Simulation summary

| compound | system | method | remark | C_Q(¹⁷O) [MHz] | quadrupolar asymmetry parameter η_Q |
|---|---|---|---|---|---|
| a-InGaZnO4 (cooling rate 270 K/ps) | O atom (bonded to 2 In and 1 Ga at 1.83 to 2.30 Å), defect-free quenched configuration #3 | r2SCAN | such values missed their lab check; a learned potential made the glass | 5.22 | 0.51 |